Simulation summary

## amorphous InGaZnO4 (a-InGaZnO4), O atom (bonded to 2 Ga and 2 Zn at 1.87 to 2.24 Å), quenched structure 6, no defects
LAK on r2SCAN geometries results
remark: such values missed their lab check; a learned potential made the glass
¹⁷O quadrupolar coupling constant C_Q: -2.81 MHz